Calculated properties

| crystal | symmetry | case | functional | result |
|---|---|---|---|---|
| body-centered cubic vanadium(311) surface | - | 4.1 Å film | PBE | electronic density of states near the Fermi level (within about 0.2 eV) 1.479 states/eV per atom |
| tetragonal scheelite BVO | - | neutral interstitial vanadium, 24-atom cell | PBEsol | M<sub>tot</sub> per cell 1 μ_B; maximum local spin moment 0.912 μ_B |
| Ge<sub>5</sub>SiN<sub>8</sub> | #6 | point defect V<sub>N</sub>[0] (site 2 of 8), 28-atom cell | PBEsol | average outward displacement of the defect's nearest neighbors -0.086 Å; maximum atomic displacement in the host lattice 0.221 Å |
| Ca<sub>2</sub>P(10-11) surface | #166 | 10.6 Å film | PBEsol | mean nearest-neighbor separation 2.754 Å; z<sub>max</sub> − z<sub>min</sub> of the slab's atomic positions 8.112 Å; shortest interatomic distance 2.699 Å |